## Ba2MnNbO6 (space group Fm-3m), spins ferromagnetic
DFT-r2SCAN results
V/N: 13.3 Å3/atom

## C20H8Cl4N2 (space group P2_1/c), 1 GPa
HISS results
computed band gap: 0.93 eV

## CsH3Cu2S2O10 (space group C2/m)
SevenNet-0 (machine-learned potential) results
bulk modulus K: 20 GPa

## TlUF6 (thallium uranium fluoride) (space group R-3)
DFT-PBEsol results
bulk modulus K: 16 GPa

## SnHf2SiO8 (space group P2/m)
DFT-r2SCAN results
lattice parameter along the a axis: 4.636 angstrom
b: 3.095 angstrom
c lattice constant: 9.362 angstrom
theoretical density: 7.812 g/cc
average nearest-neighbour interatomic distance: 1.941 angstrom
interaxial angle β in the conventional cell: 91.50 deg

## Ti-W compound Ti8W (space group I4/mmm)
DFT-PBEsol results
remark: without LO-TO splitting
highest Γ-point phonon frequency: 247 cm^-1

## Nb-Co-Ni compound NbCo6Ni5 (space group Cmmm)
DFT-r2SCAN results
remark: doubtful
V/N: 11.4 Å3/atom

## Au3Ag4Si (space group P4/mmm), at 9 GPa
vdW-DF-cx results
density of states N(E) averaged over approximately E_F ± 0.2 eV: 0.275 states/eV per atom

## 1T''-vanadium ditelluride
rev-vdW-DF2 results
V/N: 24.2 Å3/atom

## Y2Ni3MnGe4 (yttrium nickel manganese germanide) (space group P-4m2)
DFT-PBEsol results
formation energy per atom: -0.69 eV per atom

## SnPb4Se2Te3 (space group R-3m), +2.25% (0001) biaxial strain
DFT-HSE06 results
out-of-plane strain normal to (0001): -2.269 %

## Ag2P2S7 (space group C2/m)
WC results
density of states N(E) averaged over approximately E_F ± 0.4 eV: 0.605 states/eV per atom